{"compound": "amorphous SiO2 surface with an OH density of 4.1 nm⁻²", "system": "reaction [CH3O3S]* + HfCp(NMe2)3 → NMe2* + [CH3O3S]Hf(C5H5)(NMe2)2 (HfCp(NMe2)3 = (cyclopentadienyl)tris(dimethylamido)hafnium) at a full inhibitor layer of methanesulfonic acid (bound by MeSO3H + OH* → CH3SO3* + H2O; 3.4 per nm²), less one molecule per cell,, 1.45 nm² cell", "method": "ωB97M-V//r²SCAN+rVV10", "remark": "not checked against measurements; one patch of a glass that a learned potential made; the slab has a lower form", "transition-state energy relative to the separated reactants [eV]": -0.42, "energy barrier with respect to the adsorbed state [eV]": 0.40, "reaction energy before product desorption, relative to the separated reactants [eV]": -1.49, "overall reaction energy, separated reactants to separated products [eV]": -0.77}